Calculated properties

compound, symmetry, case, functional, remark, result
KMg4BiAs2, R-3m, -, r2SCAN+rVV10, -, magnetic moment 0.00 μB per atom
monoclinic lithium diarsenate, C2, -, r2SCAN, -, ρ_calc 2.87 g/cc; formation energy ΔE_cp relative to the most competing phases 34 meV per atom; E_coh 4.37 eV per atom
orthorhombic Mn2FeGe2, Pmma, -, r2SCAN, -, ρ_calc 7.14 g/cc; E_coh 3.88 eV per atom; DOS(E_F) 0.493 per eV per atom
K3Ba3Bi2Sb, P-62m, -, r2SCAN, -, atomic volume 42.3 Å³/atom
tetragonal Ta4Mn2Zn13, P4mm, -, r2SCAN, the magnetic order is undecided, magnetic moment 0.00 μB per atom
cubic CrRhTe, F-43m, -, PBEsol, -, max. atomic moment 3.00 μB; magnetization 0.63 T; abs(P(E_F)) 91 %; energy advantage of parallel spin alignment over the best alternative arrangement 88 meV per magnetic atom
monoclinic CsNp2O7, P2_1, -, r2SCAN, -, atomic volume 18.1 Å³/atom
cubic MnFeCoAs, F-43m, -, r2SCAN, -, magnetic moment 1.25 μB per atom
monoclinic tetrachlorogermane, P2_1/c, -, "r2SCAN, of the electrons alone", -, index of refraction (n) 1.611; birefringence δ 0.010
monoclinic MgAlSiN3, P2_1, -, PBEsol, -, PBEsol (∂P/∂T)_V at 300 K 2.07 MPa/K
monoclinic Cs4Cu4Se5, C2/m, -, r2SCAN, -, max. atomic moment 0.28 μB; magnetization 0.01 T; abs(P(E_F)) 0.0 %; energy advantage of parallel spin alignment over the best alternative arrangement 9 meV per magnetic atom
rhombohedral trifluoroarsine, R3m, -, r2SCAN+D4, -, atomic volume 16.5 Å³/atom
monoclinic LiLuBr2Cl2, P2/c, "gap: HSE06, wavelength: 589, thickness: 500", "r2SCAN+rVV10 with independent particles and HSE06's gap, at long wavelengths", -, independent-particle refractive index in the long-wavelength limit 1.83; static birefringence Δn (IPA) 0.061
K3MgH5, I4/mcm, -, r2SCAN+rVV10, -, heat of formation -0.31 eV per atom
(H3O)Cl5, Pmn21, -, r2SCAN+D4, -, calculated E_g (direct) 3.04 eV
monoclinic Sr2ScRuO6, P2_1/c, -, PBE, -, magnetic moment 0.00 μB per atom
monoclinic lithium rhodate(IV), C2/m, "double counting: following, kelvin: 600", "PBEsol+DMFT at 600 K, paramagnetic", -, paramagnetic DMFT band gap 0.0 eV; m*/m_band (DMFT) 1.8; γ_DMFT per f.u. 30.2 mJ/(mol K²); largest dynamically screened local magnetic moment along a single axis in the paramagnetic phase (DMFT) 0.6 μB; largest DMFT instantaneous local moment m_inst along the spin quantisation axis 1.40 μB
rhombohedral TiMoH4, R-3m, -, r2SCAN, -, ρ_calc 5.78 g/cc; formation energy ΔE_cp relative to the most competing phases 23 meV per atom; E_coh 3.53 eV per atom; DOS(E_F) 0.38 per eV per atom
tetragonal RaBaCoF6, I4mm, -, mBJ, -, calculated minimum direct gap minus fundamental gap with the modified Becke–Johnson potential 0.00 eV
rhombohedral La4Mn3O12, R-3, -, r2SCAN, -, ρ_calc 6.70 g/cc; E_coh 6.05 eV per atom
tetragonal TiNi6Ga, P4/mmm, -, r2SCAN, -, ρ_calc 8.70 g/cc; formation energy ΔE_cp relative to the most competing phases -3 meV per atom; E_coh 4.81 eV per atom; DOS(E_F) 0.59 per eV per atom
rhombohedral ZrIBr, R-3m, -, r2SCAN+rVV10, -, ρ_calc 5.93 g/cc; formation energy ΔE_cp relative to the most competing phases 39 meV per atom; E_coh 4.21 eV per atom
tetragonal LaFeGe3, I4mm, -, r2SCAN, -, calculated energy gap 0.00 eV
NdIrCuGe2, P4/nmm, -, PBE, -, heat of formation -0.63 eV per atom